Simulation summary

Crystal & System & Functional & Remark & Energy of the relaxed cation relative to the cation at the neutral geometry [eV] \\
\hline
gaseous TeMe(NEt2) & name: (diethylamido)(methyl)tellurium & ωB97M-V//ωB97X-D3(BJ) & the ion is at best metastable & -0.75 \\
gaseous Ni(OH)(dmap) & name: (1-dimethylamino-2-propoxo)(hydroxo)nickel & ωB97M-V//ωB97X-D3(BJ) & spin-contaminated & -0.56 \\
gaseous Ti(NEt2)4 & name: tetrakis(diethylamido)titanium & ωB97M-V//ωB97X-D3(BJ) & - & -0.58 \\
gaseous AsMe2(OSiMe3) & name: dimethyl(trimethylsiloxy)arsine & ωB97M-V//ωB97X-D3(BJ) & - & -0.69 \\
gaseous Hf(vinyl)(NMe2)3 & name: tris(dimethylamido)(vinyl)hafnium & ωB97M-V//ωB97X-D3(BJ) & - & -0.78 \\
gaseous SeH(NEt2) & name: (diethylamido)hydridoselenium & ωB97M-V//ωB97X-D3(BJ) & the ion is at best metastable & -1.30 \\
gaseous Ni(OH)(hfac) & name: (hexafluoroacetylacetonato)(hydroxo)nickel & ωB97M-V//ωB97X-D3(BJ) & a ground state's spin is unsure; spin-contaminated & -0.40 \\